Computed values

gas-phase protolysis MnCp2 + CH3C(O)OH → Mn(CH3C(O)O)Cp + CpH by r²SCAN-D4//ωB97X-D3(BJ) (remark: the same calculation in ωB97M-V missed its lab check on transition metals' reaction enthalpies; a ground state's spin is unsure) → ΔH_r(T = 298 K) -33.2 kJ/mol